GaAs (F-43m), interstitial hydrogen at the 90° Shockley partial with an arsenic core, Burgers vector 1/6⟨112⟩, line along ⟨110⟩, glide plane (111), core structure: glide set, with the double-period reconstruction, one defect per 16.0 Å of line by r2SCAN (remark: not checked against measurements) => transition level above the bulk valence band (+1/-1, in the bulk) 0.70 eV
Si (Fd-3m), In on Si's site at the perfect screw dislocation, Burgers vector 1/2⟨110⟩, line along ⟨110⟩, core structure: glide set, reconstructed with a double period, one defect per 15.4 Å of line by r2SCAN (remark: not checked against measurements) => transition level above the bulk valence band (0/-1, at the core) 0.26 eV, transition level above the bulk valence band (0/-1, in the bulk) 0.07 eV
SiC (P6$_{3}$mc), C self-interstitial at the C-core basal 90° Shockley partial, 4H polytype, Burgers vector 1/3⟨1-100⟩, line along ⟨11-20⟩, glide plane (0001), core structure: glide set, with the double-period reconstruction, one defect per 12.3 Å of line by HSE06 on r2SCAN geometries (remark: not checked against measurements) => transition level above the bulk valence band (-1/-2, in the bulk) 2.69 eV
GaN (P6$_{3}$mc), Cu_i at the mixed-type threading dislocation (b = a+c), slip vector 1/3⟨11-23⟩, slip plane (1-100), line sense [0001], minimum-energy core found, single defect in a cell 10.4 Å long along the line by r2SCAN (remark: not checked against measurements) => transition level above the bulk valence band (+1/0, at the core) 1.43 eV, transition level above the bulk valence band (0/-1, at the core) 1.44 eV